Computed values

According to HSE06 hybrid DFT, C17H20N2O in P1 has a calculated minimum vertical gap between the valence and conduction bands of 4.49 eV and a calculated SOC-corrected band gap of 4.42 eV. According to r2SCAN meta-GGA, Hf2Zn2In in Cmmm has a n(In 5p) per atom summed over filled states of 2.7 and a DOS-weighted average of E − EF over occupied In 5p states of -2.94 eV.